First-principles data

At the DFT (r2SCAN) level, the C vacancy at the Si core of the sessile vacancy-type Frank partial in hexagonal silicon carbide (P6₃mc, No. 186) (4H polytype, Burgers vector 1/4[0001], line along ⟨11-20⟩, fault plane (0001), lowest core structure found, one defect per 12.3 Å of line) (remark: this method missed its lab check in Si; may include the metastable core's own relaxation) shows a binding energy to the dislocation (positive if they attract, Fermi level at mid-gap, charge 0 at the core and +2 in the bulk) of 2.97 eV, a binding energy to the dislocation (positive if they attract, charge +2) of 1.89 eV, a binding energy to the dislocation (positive if they attract, charge +1) of 2.51 eV and a binding energy to the dislocation (positive if they attract, charge 0) of 2.99 eV. According to rev-vdW-DF2, the band of the twist of CH2 bonded to C and Ru (mixed with the rock of CH2 bonded to C and Ru; 2 modes per cell) at the reacting site after the step O-H* + Ru(EtCp)(dmpd) → O-Ru(dmpd)* + EtCpH (dmpd = 2,4-dimethylpentadienyl) on alpha-cristobalite SiO₂ (101) surface carrying 4.9 × 10¹⁴ single silanols/cm² (1.6 nm² cell) (remark: such values missed their lab check in r2SCAN+rVV10; the product may have lower forms) has a harmonic wavenumber (intensity-weighted mean) of 824 cm-1. According to r2SCAN on r2SCAN+rVV10 geometries, one He atom in amorphous WO₃ network (remark: not checked against measurements; a learned potential made the glass; its cells are open ones, with large voids; in some cells counted from a lower form of the glass) has a solution energy at the lowest site (from the free gas, negative if bound, median over 3 cells) of 0.00 eV. According to DFT-PBEsol, an isolated S adatom on Al(100) (remark: the same calculation in r2SCAN+rVV10 missed its lab check on barriers) has a hopping diffusion barrier in the easiest direction of 0.228 eV. At the TASK on r2SCAN geometries level, MgZnO2 (Pmc21) with Si on 12.5% of the Mg sites (2.6×10²¹ cm⁻³) (ordered alloy, periodic array of neutral dopants, at the undoped r2SCAN lattice, no spin-orbit coupling) (remark: not checked against measurements; the Fermi level is uncertain) shows a Fermi level above the conduction band edge of 2.010 eV. At the DFT (r2SCAN) level, magnesium diffusion by exchange with a vacancy in hexagonal hafnium diboride (P6/mmm, No. 191) (on Hf's site, paired with a vacancy of Hf, rich limits set by the pure elements or spontaneous vacancies, ignoring other compounds) (remark: this method missed its lab check; may not be converged with the cell's size; diffusion in real samples may be far faster) shows an activation energy of diffusion with equilibrium vacancies (Hf-rich) of 10.79 eV and an activation energy of diffusion with equilibrium vacancies (B-rich) of 7.58 eV. According to PBE0-D3(BJ)//ωB97X-D3(BJ), gas-phase abstraction from Sn(CH₃)₄ by atomic bromine to form Sn(CH₂)(CH₃)₃ and HBr has a reaction enthalpy at 298 K of 58.8 kJ/mol. According to DFT (r2SCAN), an O atom (bonded to 1 In, 1 Ga and 2 Zn; 3.42 Å from the defect) at interstitial H (charge +1; as a hydroxyl; nearest metals Zn at 2.3 Å, Zn at 2.5 Å, Ga at 2.7 Å, Ga at 3.0 Å and In at 3.0 Å) in amorphous InGaZnO4 (cooled at 270 K/ps) (remark: not checked against measurements; a learned potential made the glass; without the cell's charged background, about 0.2 eV higher per unit of positive charge; with the core hole its sign may differ) has an initial-state O 1s binding-energy shift (relative to its element's mean in the defect-free film) of 0.18 eV and an initial-state O 1s binding-energy shift (relative to the same atom without the defect) of 0.15 eV. According to r2SCAN ΔSCF, the nearest metal to an H on metal at an O vacancy holding two H (charge 0) in a-In–Ga–Zn–O with cation ratio In:Ga:Zn = 2:1:1 (remark: not checked against measurements; a learned potential made the glass) has a core-level Zn 2p binding-energy shift (relative to its element's mean in the defect-free film, mean over 4 sites where that is Zn) of 0.36 eV, a core-level Zn 2p binding-energy shift (relative to its element's mean in the defect-free film, lowest of 4 sites where that is Zn) of 0.17 eV, a core-level Zn 2p binding-energy shift (relative to its element's mean in the defect-free film, highest of 4 sites where that is Zn) of 0.54 eV and a scatter (1σ) of the core-level Zn 2p binding-energy shift (over 4 sites where that is Zn) of 0.15 eV. At the B3LYP-D4/C-PCM level, the first reaction intermediate as water cleaves the Si-N bond of Si(NH₂)₃-NH₂ (a Si₃N₄ cluster model) in aqueous solution (6 further explicit waters, in pure water, associative path; at this point: adduct) shows a Si-N distance (bond to the leaving group) of 1.756 Å, a Si-O distance (new bond) of 1.688 Å and an angle between the new bond and the bond to the leaving group of 117 degrees. At the DFT (LDA) level, perovskite BaTiO₃:K,Ta with 2 K_Ba and 2 Ta_Ti per 8 formula units (one quasi-random cell, stress-free, space group Cm, pseudocubic axes a ≤ b ≤ c, single domain at 0 K and fixed strain) (remark: the same calculation in r2SCAN+rVV10 missed its lab check; the cell is polar, so this may be a frozen ferroelectric's response) shows a lowest principal static permittivity of 40.3, a middle principal static permittivity of 66.0 and a highest principal static permittivity of 86.8. At the hybrid DFT (HSE06) level, tetragonal (P42/nmc) Hf0.5Zr0.5O2 with La on 12.5% of the cation sites, Ti on 6.25% of the cation sites and compensating vacancies on 3.12% of the O sites (stress-free, one quasi-random Hf13Zr13La4Ti2O62 cell) (remark: not checked against measurements; the tetragonal cell is distorted, and is tetragonal only on average) shows a shortest edge of the pseudocubic cell of 5.138 Å, a middle edge of the pseudocubic cell of 5.156 Å and a longest edge of the pseudocubic cell of 5.214 Å. According to PW6B95-D3(BJ)//ωB97X-D3(BJ), the gas-phase protolysis RuOF4 + (CH3)2NNH2 → RuO(CH3N(CH3)NH)F3 + HF (remark: the same calculation in ωB97M-V missed its lab check on transition metals' reaction enthalpies; spin-contaminated) has a reaction enthalpy at 298 K of -160.9 kJ/mol. At the r2SCAN with half a core hole level, an O atom (neighbours Ga at 1.93 Å (which has 5 O), Zn at 1.98 Å (4 O), Ga at 1.98 Å (5 O), Ga at 2.05 Å (5 O)) in amorphous In-Ga-Zn oxide (In:Ga:Zn = 1:4:1) (defect-free, quenched sample 7, 1 eV broadening, energy scale calibrated to ZnO's measured peak) (remark: not checked against measurements; a learned potential made the glass) shows a peak cross-section of the O K-edge absorption (1st of 2 peaks) of 1.35 Mb and a peak cross-section of the O K-edge absorption (2nd of 2 peaks) of 1.09 Mb. At the DFT (r2SCAN) level, C on O's site next to N on O's site in HfO2 (Pca21) (charge +3, at a 3-fold site of O, C1 symmetry, local vibrational mode: the 2nd highest of 2) (remark: its lab check passed, but had no case like this; the structure may be metastable in r2SCAN) shows a harmonic wavenumber of 863 cm-1, a harmonic wavenumber (¹⁵N in place of ¹⁴N at the defect's N) of 851 cm-1, a harmonic wavenumber (¹³C in place of ¹²C at the defect's C) of 853 cm-1 and a harmonic wavenumber (¹⁸O in place of ¹⁶O at an O 1.45 Å from the defect's C) of 859 cm-1. According to dielectric-dependent r2SCAN hybrid on r2SCAN geometries, Zn_Ga at the Ga core of the 90° Shockley partial dislocation in cubic gallium antimonide (F4̄3m, No. 216) (Burgers vector 1/6⟨112⟩, line along ⟨110⟩, glide plane (111), core structure: glide set, with the double-period reconstruction, one defect per 17.3 Å of line) (remark: the same calculation in r2SCAN missed its lab check in Si; only the best place tried, as it's hardly bound or is repelled; includes the potential of a charged line, which depends on the cell; an electronic state is unsure) has a binding energy to the dislocation (positive if they attract, charge -1) of -0.05 eV. According to RPBE//rev-vdW-DF2, SiH₃ adsorbed on Si-terminated IrSi(011) (b < a < c) precovered with 5.7 F nm⁻² (1.57 nm² cell) (remark: the same calculation in rev-vdW-DF2 missed its lab check on clean surfaces; the surface itself rearranges; the layer rearranges into a lower form than its reference; an adsorbed state may be short-lived) has a formation energy (against SiH4(g) and H2(g)) of -0.86 eV. At the HSE06 (relaxed in HSE06) + transition-state theory with r2SCAN prefactors level, hydrogen interstitial (H_i) in a-In-Ga-Mg-O with In:Ga:Mg = 1:1:1 (mean over samples) (remark: a learned potential made the glass; the activation energy is too high, to judge by measurements on In-Ga-Zn oxides) shows an activation energy of the defect's diffusivity (charge +1, 100 to 400 °C) of 1.39 eV. At the PBEsol on HSE06 geometries level, substitutional platinum on the zirconium site in monoclinic zirconium dioxide (charge +1, spin 1/2, about C1 symmetry) shows a net spin on all the O atoms of 0.67 electrons, a net spin on all the Pt atoms of 0.33 electrons and a net spin on all the Zr atoms of 0.00 electrons. According to DFT (r2SCAN), an In atom (bonded to 6 O; 3.29 Å from the defect) at interstitial H (charge -1; as H on metal; nearest metals In at 1.8 Å, In at 2.0 Å, Ga at 2.9 Å, In at 3.1 Å and In at 3.3 Å) in indium gallium oxide (amorphous, 3 In per 1 Ga) (remark: such values missed their lab check, which had only other elements; a learned potential made the glass; usually not the lowest form at this charge; the sign means little, as η is near 1) has a quadrupole coupling C_Q of ¹¹⁵In of 243 MHz and a field-gradient asymmetry η of 0.98. At the r2SCAN with semicore states level, a Ga atom (bonded to 4 O at 1.80 to 1.88 Å) in a-In–Ga–Zn–O with cation ratio In:Ga:Zn = 3:2:1 (defect-free, quenched sample 6) (remark: such values missed their lab check; a learned potential made the glass) shows a quadrupole coupling C_Q of ⁷¹Ga of -20.5 MHz. According to HSE06 on r2SCAN+rVV10 geometries, the (010) 180° domain wall in orthorhombic Pca21 Hf₀.₉₆₄La₀.₀₁₈Ta₀.₀₁₈O₂ (with the tetragonal pattern reversed and the polar layers in register, which is locally Pbca, one random arrangement of 168 sites) (remark: not checked against measurements) has a wall energy of -11 mJ/m². At the rev-vdW-DF2 level, Ir(CH₂CHCH₂)₃* → Ir(CH₂CHCH₂)₂* + CH₂CHCH₂* on Ir(211) with 2.2 CH₂CHCH₂/nm² preadsorbed (1.82 nm² cell) (remark: this method missed its lab check on clean surfaces' barriers) shows an activation barrier from the adsorbed reactant of 0.39 eV, an energy of the transition state relative to the gas-phase reactant of -2.29 eV and an energy of the transition state less that on the clean surface, both relative to the gas of 3.02 eV. At the DFT (r2SCAN) level, migration of the tungsten interstitial in wurtzite beryllium oxide (path: the lowest for long-range travel within one plane, charge +2) (remark: a rival form or path lies close; the supercell may bias an open shell's anisotropy; not checked against measurements) shows a slope of the migration barrier with tensile biaxial strain in the (001) plane of 95 meV/%, a slope of the migration barrier with tensile strain under uniaxial stress along [100] (minimum over orientations) of -8 meV/% and a slope of the migration barrier with tensile strain under uniaxial stress along [100] (maximum over orientations) of 94 meV/%. At the transition-state theory on RPBE with r2SCAN+rVV10's prefactor level, a single W adatom on the Mo(110) surface whose outermost layer is one-quarter Au (remark: not checked against measurements; the adatom is metastable, as it's lower once it enters or rearranges the surface; the added element's arrangement is assumed; the prefactor is assumed, and may be tenfold off) shows a rate per path of exchange with a surface atom (25 °C) of 0.037 s⁻¹, a rate per path of exchange with a surface atom (100 °C) of 22 s⁻¹, a rate per path of exchange with a surface atom (250 °C) of 32000 s⁻¹ and a rate per path of exchange with a surface atom (400 °C) of 1.8e+06 s⁻¹. According to PW6B95-D3(BJ)//ωB97X-D3(BJ), an intermediate in the gas-phase formation of Sn(CH₃)₂ and Al(CH₃)₂Cl from Sn(CH₃)Cl and Al(CH₃)₃ via ligand exchange (singlet, with both the old and the new bonds) (remark: not checked against measurements) has an enthalpy at 298 K relative to the separated reactants of -90.3 kJ/mol. At the RPBE//rev-vdW-DF2 level, the MoSi₂(110) surface step CHOH(a) → COH(a) + H(a) (tetragonal phase, Mo/Si-terminated) shows an activation barrier from the adsorbed reactant of 0.27 eV. According to CCSD(T)//ωB97X-D3(BJ), gaseous FeI(CO)3 (name: tricarbonyliodoiron) (remark: not checked against measurements; a ground state's spin is unsure; probably a little low, as the bonds to iodine come out too short) has a vertical electron affinity of 1.57 eV. According to PBEsol on r2SCAN geometries, the N primary knock-on atom (PKA) in cubic boron nitride (F4̄3m, No. 216) (bonded to 4 B, 184-atom cell at 0 K, kicked about 3° off [100], 52° from pointing at a bonded neighbour, on a line that passes 0.2 Å from the N atom 3.6 Å ahead, one trajectory after a recoil of 29.7 eV) (remark: not checked against measurements) has an energy stored in the relaxed damage of 14.84 eV. At the PBEsol + spin-orbit coupling + Landauer transport level, B at the bcc W Σ5(001) twist boundary (interstitial, 1.0 solute atoms per nm²) (remark: the same calculation in r2SCAN missed its lab check on pure metals' clean boundaries; may not be converged) shows a specific resistance added to the clean boundary's of -0.3 fΩ m², a specific resistance of 1.95 fΩ m², a mean electron reflection probability of 61.4 % and a Landauer conductance per area of 0.3150 ×10¹⁵ S/m². According to ωB97M-V//r2SCAN+rVV10, the reaction In* + 3 F* + Hdmae(g) → In vacancy + InF2(dmae)(g) + HF(g) (dmae = 2-dimethylaminoethoxide) at a top In atom (originally bonded to 6 F) on InF₃(011̄2) slab (1.17 nm² cell) (remark: r2SCAN+rVV10 missed its lab check on which materials etch) has an overall reaction energy per atom removed of 4.00 eV. At the r2SCAN+rVV10 level, a surface Ru atom (bonded to 9 Ru, and to C of the adsorbate; 1.2 Å below the adsorbate-free surface's top heavy atom) beside reacted ZnMe2 (split into CH3Zn (on Ru) and CH3 (on Ru)) on Ru(0001), with a quarter layer of O in hcp hollows (2×2) (coverage 0.99 per nm²) (remark: other products may be lower) shows a shortest bond length Ru-Ru of 2.58 Å, a longest bond length Ru-Ru of 2.71 Å and a bond length Ru-C (to the adsorbate) of 2.13 Å.